[HSE06] monoclinic ZnGa2Po3Te in Cm (remark: doubtful: it includes the strain energy of another functional's geometry): mixing energy relative to ZnGa2Po4 and ZnGa2Te4 in the Fmm2 structure = 0.827 meV per atom